First-principles data

yttrium indium gallium oxide (YIn<sub>2</sub>GaO<sub>6</sub>) (space group R3), neutral In vacancy (V<sub>In</sub>) (site 1 of 2), 40 atoms per supercell by r2SCAN -> total magnetization of the cell 3 μB, largest on-site spin moment 0.559 μB
indium gallium nitride (InGa<sub>2</sub>N<sub>3</sub>) (space group P3m1), Pb at the In position (Pb<sub>In</sub>) (site 1 of 2), site fraction 1/6 by LDA (remark: doubtful) -> total magnetization of the cell 0.123 μB, largest on-site spin moment 0.019 μB
willemite-II silicon nitride, neutral N vacancy (V<sub>N</sub>), 28 atoms per supercell by rSCAN -> total magnetization of the cell 1 μB, largest on-site spin moment 0.111 μB
ordered GaTe<sub>0.25</sub>Se<sub>0.5</sub>S<sub>0.25</sub> (space group P3m1), Pb at the Ga position (Pb<sub>Ga</sub>) (site 2 of 4), site fraction 1/16 by PBE+D3(BJ) (remark: doubtful: the moment doesn't fit the electron count, so bands are partly filled on this k-mesh) -> total magnetization of the cell 0.724 μB, largest on-site spin moment 0.077 μB
tetragonal K₄PtNiH₄ (space group P4/mmm), neutral K monovacancy (V(K)) (5-fold site), 30-atom host supercell by PBEsol -> total magnetization of the cell 0.997 μB, largest on-site spin moment 0.407 μB
ordered AlTe<sub>0.25</sub>Se<sub>0.25</sub>S<sub>0.5</sub> (space group P3m1), P at the S position (P<sub>S</sub>) (site 1 of 2), site fraction 1/8 by PBE+D3(BJ) (remark: doubtful) -> total magnetization of the cell 0.313 μB, largest on-site spin moment 0.058 μB
ordered Sc<sub>0.5</sub>In<sub>0.5</sub>N (space group R-3m), Ti at the In position (Ti<sub>In</sub>), 25% Ti doping, in-plane biaxial strain of +1.6%, (0001) orientation (pseudocubic {111}) by r2SCAN (remark: doubtful: the moment doesn't fit the electron count, so bands are partly filled on this k-mesh) -> total magnetization of the cell 0.856 μB, largest on-site spin moment 0.477 μB
pyrite-type HAlO<sub>2</sub>, N at the O position (N<sub>O</sub>), site fraction 1/16 by r2SCAN -> total magnetization of the cell 1 μB, largest on-site spin moment 0.381 μB
orthorhombic perovskite strontium zirconate (space group Pnma), Na at the Sr position (Na<sub>Sr</sub>), 12.5% Na doping by PBE (remark: doubtful: the moment doesn't fit the electron count, so bands are partly filled on this k-mesh) -> total magnetization of the cell 0.890 μB, largest on-site spin moment 0.044 μB
ordered Hf<sub>0.5</sub>Zr<sub>0.5</sub>Se<sub>2</sub> (space group P-3m1), Sb at the Se position (Sb<sub>Se</sub>) (next to 3 Hf), site fraction 1/16 by PBE (remark: doubtful) -> total magnetization of the cell 0.445 μB, largest on-site spin moment 0.225 μB
L11 NiCu, neutral interstitial H atom (H<sub>i</sub>), 32 atoms per supercell by PBEsol (remark: doubtful: two programs disagree under PBEsol) -> total magnetization of the cell 0.069 μB
ordered W<sub>0.5</sub>Mo<sub>0.5</sub>SeTe (space group P3m1), neutral Se vacancy (V<sub>Se</sub>) (site 3 of 4), 36 atoms per supercell by PBEsol -> total magnetization of the cell 0.087 μB, largest on-site spin moment 0.029 μB
SnSiC2 (space group P3m1), Bi substituting for Sn (site 1 of 3), 1 in 9 by WC (remark: doubtful) -> total magnetization of the cell 0.057 μB, largest on-site spin moment 0.017 μB
ordered WS<sub>0.75</sub>Se<sub>1.25</sub> (space group P3m1), Bi at the Se position (Bi<sub>Se</sub>) (site 3 of 5), site fraction 1/15 by rev-vdW-DF2 (remark: doubtful: the moment doesn't fit the electron count, so bands are partly filled on this k-mesh) -> total magnetization of the cell 0.625 μB, largest on-site spin moment 0.106 μB
cadmium telluride (space group P3m1), neutral Cd vacancy (V<sub>Cd</sub>), 36 atoms per supercell by PBEsol (remark: doubtful) -> total magnetization of the cell 0.452 μB, largest on-site spin moment 0.037 μB
ordered In<sub>0.5</sub>Ga<sub>0.5</sub>P<sub>0.5</sub>Sb<sub>0.5</sub> (space group R3m), neutral Ga vacancy (V<sub>Ga</sub>), -0.75% biaxial strain in the (0001) plane of the ordered structure, 28-atom supercell by PBE+D3(BJ) (remark: doubtful) -> total magnetization of the cell 0.259 μB, largest on-site spin moment 0.037 μB